Task: estimate the DFT (r2SCAN) result for HgBe3TeS3 in No. 160.
Answer: E_f -0.7 eV atom⁻¹

Q: What does PET-OMat-S (machine-learned potential) give for Ta2Si in No. 62?
A: The E_f is -0.5 eV atom⁻¹.
In the lab, Ta2Si (I4/mcm) shows a formation enthalpy of -127 kJ/mol (298 K).

Task: estimate the DFT (LDA) result for ZnCa2O3 in No. 36 (remark: doubtful: it includes the strain energy of another functional's geometry).
Answer: E_f -2.7 eV atom⁻¹

Task: estimate the OFR2 result for Mg2CdY3Cu3 in Amm2.
Answer: E_f -0.3 eV atom⁻¹

Q: What does DFT-PBEsol give for Ni5FeB4 in No. 12?
A: The E_f is -0.2 eV atom⁻¹.

Q: What does hybrid DFT (HSE06) give for Ti2PdCu2 in P4/nmm (remark: doubtful: it includes the strain energy of another functional's geometry)?
A: The E_f is -0.3 eV atom⁻¹.

Q: What does r2SCAN+rVV10 give for a sheet of stibnite Sb2S3 in Pnma (1 layer) (remark: doubtful: it includes the strain energy of another functional's geometry)?
A: The E_f is -0.3 eV atom⁻¹.

Task: estimate the r2SCAN+D3(BJ) result for an ultrathin sheet of Sn2HfS2Se4 in No. 12 (1 monolayer).
Answer: E_f -0.7 eV atom⁻¹

Task: estimate the OFR2 result for Pd2AuZn3 in P4/mmm (remark: doubtful: it includes the strain energy of another functional's geometry).
Answer: E_f -0.4 eV atom⁻¹

Task: estimate the DFT (r2SCAN) result for Al3Cu2CoZrSc2 in No. 38.
Answer: E_f -0.5 eV atom⁻¹

Q: What does BLYP give for Mg2SrF6 in No. 162 (remark: doubtful: it includes the strain energy of another functional's geometry)?
A: The E_f is -3.9 eV atom⁻¹.

Task: estimate the DFT (r2SCAN) result for SnBe3Ru8Cr4 in No. 221.
Answer: E_f 0.0 eV atom⁻¹